cubic CsCdCl3 (Pm-3m); r²SCAN; electron effective mass m* 0.27 mₑ
FePb (Cmmm); LDA; density of electronic states g(E) within roughly 0.4 eV on either side of the Fermi level 0.793 states/eV per atom; spin polarization around the Fermi energy -38.37 %; highest spin magnetic moment among all atomic sites 2.651 μB
Fr6Se2IBr (P-6m2, #187), -1% biaxial strain in the (0001) plane; r²SCAN; energy relative to the unstrained structure 0.545 meV per atom; average in-plane stress (tensile positive) -0.152 GPa
Cu2ZnGeTe3S (Cm, #8), +3.6% uniaxial strain along [010], other dimensions held; PET-OMAD-S (machine-learned potential); lowest optical phonon frequency at Γ (imaginary shown as negative) 56.95 1/cm
CuPSe (Pmn2_1, #31); vdW-DF2; density of electronic states g(E) within roughly 0.2 eV on either side of the Fermi level 0.416 states/eV per atom
Si2CGe (Fmm2, #42); r²SCAN+D3(BJ); density of electronic states g(E) within roughly 0.2 eV on either side of the Fermi level 0.036 states/eV per atom
Mg4Zn3HgAs4 (P1, #1); SOGGA11; average volume per atom 21.8 A^3/atom
SrLa2HfO6 (R3, #146); MACE-MPA-0 (machine-learned potential); elastic stiffness c44 45.64 GPa; ν (Hill average) 0.306; speed of sound (longitudinal, polycrystalline) 5.107 km s⁻¹; polycrystalline transverse sound velocity 2.699 km s⁻¹; elastic-constant Debye temperature T_D 354.4 K
cubic zinc sulfide, -3% biaxial strain in the (111) plane, other dimensions held; GLLB-SC; theoretical band gap 3.88 eV [experimental value: unstrained ZnS (β, F-43m): band gap 3.6 eV (0 K)]
BeMg2ZnS4 (P-42m, #111); PBEsol; average volume per atom 19.4 A^3/atom
L10 TaIr; LDA; bulk modulus K 323 GPa
Au2AgPdIn2 (P-4m2, #115); r²SCAN+rVV10; theoretical band gap 0.00 eV